r2SCAN predicts that the bcc Mo Σ13 (510)[001] symmetric tilt grain boundary containing Cu (on a Mo site at a distance of 2.2 Å from the grain boundary plane, 1 solute atom per 0.76 nm² of boundary) (remark: this method missed its lab check) has a segregation energy relative to a substitutional site in bulk Mo (negative = favorable segregation) of -0.41 eV.